DFT results

We ran HSE on a Ge dangling bond backed by two Si and one Ge near the interface of SiO₂ on relaxed Si₀.₅Ge₀.₅(001) (0.5 Å into the Si0.5Ge0.5 from interface 2, total charge 0, reaction: Ge• + H2 → Ge-H + H) (remark: one path at one site in one model; the released atom ends up bonded, not free; this method missed its lab check) and found that its barrier for the forward reaction is 1.47 eV.
When AlBrI on Al-terminated Al₃Ti(110) is calculated with optB88-vdW//rev-vdW-DF2 (remark: the same calculation in rev-vdW-DF2 missed its lab check), the ΔE_form (ref. Al(s), HBr(g), HI(g), H₂(g)) is -3.74 eV.
We ran r²SCAN on O at the Σ3 (112)[1-10] symmetric tilt grain boundary in fcc Ir (most stable site, one solute atom per 0.72 nm²) and found that its shortest O-Ir distance from the solute is 1.89 Å, its Bader charge of the oxygen solute is -0.91 e and its oxygen solute atomic volume from Voronoi analysis is 11.9 Å³.
When a two-atom system of uncharged Be and Rb in free space (lowest electronic state found, head-on collision, by centre-of-mass energy) is calculated with scalar-relativistic ωB97M-V (remark: not checked against measurements), the internuclear separation at closest approach for E = 1 eV is 2.454 Å, the internuclear separation at closest approach for E = 3 eV is 1.965 Å, the internuclear separation at closest approach for E = 10 eV is 1.436 Å, the internuclear separation at closest approach for E = 30 eV is 1.103 Å, the internuclear separation at closest approach for E = 100 eV is 0.787 Å and the internuclear separation at closest approach for E = 300 eV is 0.539 Å.
We ran r²SCAN+rVV10 on BF₃ on the Si(100)-(2×1):Cl surface, one Cl on every dimer atom (coverage 0.85 per nm², intact) and found that its smallest interatomic distance between non-bonded adsorbate B and surface Cl atoms is 3.11 Å and its maximum adsorption-induced B–F bond length change is 0.002 Å.
When amorphous La₂O₃ with one added K atom (Fermi level at mid-gap) is calculated with r²SCAN (remark: not checked against measurements; a learned potential made the glass), the most stable charge state is 1 e.
We ran HSEsol on the Zn(Ga) defect in monoclinic Ga₂O₃ (in its lowest form at each charge) (remark: not checked against measurements) and found that its relaxation volume of the defect with charge -1, electron chemical potential at the VBM is 3.8 Å³, its relaxation volume ΔV_rel of the -1 charge state, Fermi energy at the conduction band edge is -3.3 Å³, its ∂E^f/∂ε_biax, (001) plane, tensile ε > 0, q = -1, EF = VBM is -68 meV/% and its dE_f/dε (uniaxial stress ∥ [100], tensile ε > 0, q = -1, EF = E_VBM) is -15 meV/%.
When the reaction Ga-O + H2 → Ga-H + H-O of one molecule with one Ga-O bond in non-crystalline InGaZnO₄ (at one 1.84 Å bond picked for a low product, with the attacked Ga bonded to 4 O, and the leaving O to 2 Ga and 1 Zn at angles of 89° and 96° to the bond) is calculated with r²SCAN on r²SCAN+rVV10 geometries (remark: barely checked against measurements; a learned potential made the glass; probably about 0.2 eV too low, to judge by coupled cluster on molecules; the search is unsure in glasses with a metal; reducing the cations instead may be far more favourable; leaves out any barrier to the bond's final parting), the transition state energy ETS (referenced to the free gas and pristine glass) is 1.72 eV and the ETS − E(lowest state of the molecule beside the bond) is 0.69 eV.
When gaseous CrCp2⁺ (cation of: bis(cyclopentadienyl)chromium) is calculated with ωB97M-V//ωB97X-D3(BJ), the spin multiplicity of the ground state is 4.
When the product complex of the gas-phase protolysis Rh(Me-amd)(CO)2 + HCl → RhCl(CO)2 + HMe-amd (singlet; HMe-amd: N,N'-dimethylacetamidine, Me-amd: N,N'-dimethylacetamidinate) is calculated with PBE0-D3(BJ)//ωB97X-D3(BJ) (remark: not checked against measurements), the ΔH_298 with respect to the isolated reactants is -135.1 kJ mol⁻¹.
When F⁻ attack on the germanium model cluster Ge(GeH₃)₂(OH)-GeH₃ with Ge–Ge bond rupture in aqueous solution (3 further explicit waters, etchant at 1 mol/L, direct path with no adduct) is calculated with ωB97M-V/SMD//B3LYP-D4 (remark: this method missed its lab check; the change with temperature is unreliable; ωB97M-V's barriers for Ge and SiGe are far above those from measured etch rates), the Gibbs free energy of activation ΔG‡ at 80 °C for the greatest climb from the reactants or any previously reached minimum is 140.3 kJ mol⁻¹ and the log10 of the Eyring rate constant per bond (s⁻¹) at 80 °C and 1 M etchant is -7.9.
We ran transition-state theory on optB88-vdW//r²SCAN+rVV10 on the reaction RuCpEt(CO)2 → Ru(C5H5)Et(CO)* + CO (RuCpEt(CO)2 = dicarbonyl(cyclopentadienyl)(ethyl)ruthenium) on a-SiO₂ (4.1 OH/nm²) (1.45 nm² cell, gas at 10 Pa) (remark: r2SCAN+rVV10 missed its lab check on sticking probabilities; one patch of a glass that a learned potential made; the slab has a lower form; with estimated vibrations) and found that its log10 of the net rate per site in s⁻¹ at 150 °C, ignoring competing reactions is -13.8, its log10 of the net rate per site in s⁻¹ at 250 °C, ignoring competing reactions is -11.2, its log10 of the net rate per site in s⁻¹ at 350 °C, ignoring competing reactions is -9.5 and its log10 of the net rate per site in s⁻¹ at 450 °C, ignoring competing reactions is -8.3.
When N in hcp Ru at the symmetric tilt grain boundary with boundary plane (112̄3) and rotation axis [11̄00] (one solute atom per 0.83 nm²) is calculated with r²SCAN (remark: not checked against measurements; the host has moments that may be an artifact), the E(solute at its most stable site on either fracture surface) − E(solute on an interstitial site in bulk Ru) is -2.93 eV.
When a vacancy on the O sublattice at the 180° ferroelectric domain wall on (010) in polar orthorhombic (Pca2₁) HfO₂ (with the tetragonal pattern reversed and the polar layers in register, which is locally Pbca, charge +2, defect at (0.25, 0.75, 0.25) of the non-polar parent's cell, 3-fold O site, one defect per 53 Å² of wall) is calculated with r²SCAN on r²SCAN+rVV10 geometries (remark: not checked against measurements; uncorrected for its images' field, which can attract the wall), the energy of attraction between the defect and the domain wall (negative if they repel) is -0.003 eV and the absolute domain-to-domain energy difference of the defect is 0.001 eV.
When Si-doped rocksalt Al₀.₇₅Sc₀.₂₅N with Si on 12.5% of cation sites and charge-compensating cation vacancies on 4.17% (stress-free, one quasi-random Al28Sc12Si6N48 cell) is calculated with r²SCAN+rVV10, the unit-cell volume per cation site is 17.97 Å³.
When AlCl₃ on hydroxylated m-ZrO₂ (1̄11) with 2.3 on-top OH, 2.3 bridging OH and 2.3 co-adsorbed H₂O molecules per nm² (coverage 0.75 per nm², intact) is calculated with HSE06-D3//r²SCAN+rVV10 (remark: not checked against measurements; distant slab atoms move, so it may depend on the cell's size; a bond of the surface opens), the adsorption energy using one-half the total energy of free Al₂Cl₆ as the zero is -3.02 eV.
We ran r²SCAN+rVV10 on a wurtzite GaN(0001) thin film sandwiched between RuAl(110) electrodes under short-circuit conditions (8 cation planes thick, CsCl-type RuAl strained to fit the film, abrupt single-domain model) (remark: not checked against measurements; the electrode is strained by up to 7.6%) and found that its fraction of the bulk out-of-plane polarization retained at the center of the film is 101 %.
We ran r²SCAN + T-matrix and Boltzmann transport on the Ni(C) defect in 4H-SiC (4H polytype, quasi-cubic (k) C site, charge +2, Ni relaxed off the site, like an interstitial beside a vacancy, no free-carrier scattering, 1e20 defects/cm³) (remark: this method missed its lab check on dopants that give free carriers; the defect's scattering is probably a little low) and found that its mean phonon scattering rate at 2 THz due solely to defect-induced IFC changes is 0.75 ns⁻¹, its mean phonon scattering rate at 3 THz due solely to defect-induced IFC changes is 7.1 ns⁻¹, its mean phonon scattering rate at 4 THz due solely to defect-induced IFC changes is 100 ns⁻¹, its mean phonon scattering rate at 6 THz due solely to defect-induced IFC changes is 71 ns⁻¹, its mean phonon scattering rate at 8 THz due solely to defect-induced IFC changes is 140 ns⁻¹ and its mean phonon scattering rate at 12 THz due solely to defect-induced IFC changes is 140 ns⁻¹.
We ran r²SCAN+rVV10 on MoF₆/α-Al₂O₃(0001) (clean surface) (coverage 0.73 per nm², intact) (remark: not checked against measurements; partly dissociated, with a bond stretched by over 18%; at best metastable, as a reacted form is lower in r2SCAN+rVV10; a bond of the surface opens) and found that its adsorption energy, defined as E(adsorbate/surface) − E(surface) − E(free adsorbate) is -2.32 eV.
We ran ωB97M-V//ωB97X-D3(BJ) on the product complex of the gas-phase ligand exchange Rh(C2H4)2Cp + AlH3 → RhH(C2H4)2 + AlH2Cp (singlet) (remark: not checked against measurements) and found that its ΔH_298 with respect to the isolated reactants is -72.8 kJ mol⁻¹.
When near-interface oxygen vacancy in a-Al₂O₃/a-InGaZn₄O₇ (1.0 Å into the amorphous InGaZn4O7 from interface 1, total charge +1, reaction: H in the O vacancy → the vacancy + H on a nearby anion) is calculated with r²SCAN + transition-state theory with a kT/h prefactor (remark: one path at one site in one model; not checked against measurements), the lg(kf/s⁻¹), ZPE-corrected, at 125 °C is -7.8, the lg(kf/s⁻¹), ZPE-corrected, at 400 °C is 0.9, the log10 of the ZPE-corrected reverse rate constant in s⁻¹ at 125 °C is -3.1 and the log10 of the ZPE-corrected reverse rate constant in s⁻¹ at 400 °C is 3.7.
When rutile TiO2 with 1 Hf for Ti in 8 formula units ((101) film clamped to the lattice of IrO2, space group P-1, the ideal rutile cell's axes, single domain at 0 K and fixed strain) is calculated with GGA-PBEsol (remark: the same calculation in r2SCAN+rVV10 missed its lab check; a very soft mode makes the permittivity uncertain normal to the film; for one orientation of the dopants; undoped rutile TiO2 comes out much too soft), the average total (electronic + ionic) dielectric constant is 243, the through-thickness static relative permittivity is 446, the εa(0) is 224, the static εr along b is 138 and the static dielectric constant along c is 367.
When the reaction MoCp(CO)2(NO)(g) + 2 HCHO(g) → Mo(s) + CO2(g) + 2 C2H2(g) + HCN(g) + 3 CO(g) + 2 H2(g) is calculated with ωB97M(2) with measured sublimation enthalpies (remark: the same calculation in ωB97M-V missed its lab check), the change in enthalpy on reaction, ΔH, at 298 K is 3.61 eV.
When the gas-phase dissociative electron attachment e⁻ + ZnEt(SH) → ZnEt⁻ + SH is calculated with r²SCAN-D4//ωB97X-D3(BJ) (remark: not checked against measurements), the thermochemical threshold Eth(0 K) is 2.90 eV.
We ran r²SCAN on ZnO in the P63mc structure containing 5.9×10²⁰ hafnium impurities per cubic centimeter on 1.39% of the zinc lattice positions (periodic array of neutral dopants, at the undoped r2SCAN lattice, no spin-orbit coupling) (remark: the same calculation in HSE06 missed its lab check) and found that its height of the Fermi level above the valence band top is 2.414 eV, its upward shift of the absorption onset energy is 1.319 eV, its electron optical mass is 0.472 mₑ and its intraband plasma frequency is 1.85 eV.
We ran r²SCAN on silicon (space group Fd-3m) substitutionally doped with indium to 2.3×10²⁰ atoms/cm³ (0.463 atomic percent) (periodic array of neutral dopants, at the undoped r2SCAN lattice, no spin-orbit coupling) (remark: not checked against measurements) and found that its relative band velocity at EF (doped/undoped, with the dopant-array band-folding correction) is 0.90, its band-unfolding weight on the Fermi surface is 73 %, its In-projected weight of the band at EF is 6.3 % and its site-projected band weight at the Fermi surface (replaced atom, before doping) is 0.5 %.
We ran vdW-DF2 on PH₃ on the bare nickel (111) surface (coverage 1.20 per nm², intact) (remark: at best metastable, as a reacted form is lower in r2SCAN+rVV10) and found that its shortest bond from adsorbate P to surface Ni is 2.20 Å.
When the reaction of HF with SiHCl(SiH₃)₂ in water to give HCl and SiHF(SiH₃)₂ (undissociated molecules at 1 mol/L in pure water, no explicit solvent) is calculated with PBE0-D3(BJ)/SMD//B3LYP-D4 (remark: checked against only a few measurements; the continuum hydrates HF too weakly), the ΔrG(25 °C) is -7.7 kJ mol⁻¹.
We ran r²SCAN + harmonic transition-state theory on a regular O atom near the interface of amorphous Al2O3 on β-Ga2O3(-201) (2.6 Å into the amorphous Al2O3 from interface 2, total charge +1, reaction: O-H → H on another O, sought towards the channel's middle) (remark: one path at one site in one model; only H's modes are counted, with one too many at the saddle; no tunnelling; not checked against measurements) and found that its kf,H/kf,D at 125 °C is 1.3 and its kf,H/kf,D at 400 °C is 1.2.
When gaseous WO2F (10 Pa in 100 Pa of N2) is calculated with unimolecular rate theory on ωB97M-V//PBE0-D3(BJ) (remark: this method missed its lab check on main-group rates; spin-contaminated), the upper bound on the total one-step unimolecular decomposition rate constant, as log10(k/s⁻¹), at 100 °C is -69.8, the upper bound on the total one-step unimolecular decomposition rate constant, as log10(k/s⁻¹), at 200 °C is -52.2, the upper bound on the total one-step unimolecular decomposition rate constant, as log10(k/s⁻¹), at 300 °C is -40.9 and the upper bound on the total one-step unimolecular decomposition rate constant, as log10(k/s⁻¹), at 400 °C is -32.9.
When the Fe(Ti) defect in anatase (TiO₂) (with the pure elements as reservoirs) is calculated with HSE (remark: not converged with the cell's size; a hybrid suits this metal reservoir poorly; not checked against measurements), the ΔEf(q = -2) with the Fermi energy at the VBM is 11.26 eV.
When gas-phase Ru(CO)(PH₃) fragmentation yielding Ru(CO) and PH₃ is calculated with r²SCAN-D4//ωB97X-D3(BJ) (remark: not checked against measurements; a ground state's spin is unsure), the BDE(0 K) is 1.37 eV.